DFT results

NaMoIO6 (space group P21212), wavelength: 1064
functional: crystal optics for second-harmonic generation (r2SCAN+rVV10's bands, shifted to HSE06's gap)
birefringent walk-off at the best phase-matching orientation for a 1064 nm pump: 12.0 degrees
optical anisotropy Δn (1064 nm): 0.368
shortest phase-matching SHG output wavelength: 282 nm